{"compound": "AuRb₅I₄", "space_group": "I4/mmm", "system": "+1.5% biaxial (001) strain at constant perpendicular cell length", "method": "DFT-PBEsol", "remark": "without LO-TO splitting", "highest phonon wavenumber at q = 0 (without LO–TO splitting) [cm^-1]": 90}
{"compound": "ReB2-type RuB₂", "system": "uniaxial strain ∥ [0001]: +1%", "method": "DFT-PBEsol", "density of states within about 0.2 eV of the Fermi energy [states/eV per atom]": 0.353, "elastic strain energy [meV per atom]": 2.081, "uniaxial stress (tension positive) [GPa]": 7.556}
{"compound": "Cs2RbInF4", "space_group": "P2/m", "method": "HSE12s", "computed Eg [eV]": 4.16}
{"compound": "Mg₂Pt₂La", "space_group": "P4/mmm", "method": "DFT-r2SCAN", "remark": "without LO-TO splitting", "highest phonon wavenumber at q = 0 (without LO–TO splitting) [cm^-1]": 341}